First-principles data

* substitutional W on the Al site at the Σ5 (310)[001] symmetric tilt grain boundary in L1₂-ordered Al3Sc, one solute atom per 1.06 nm²: r²SCAN (remark: not checked against measurements) min E_seg vs. substitutional solute in bulk Al3Sc (E_seg < 0: segregation favored) -1.50 eV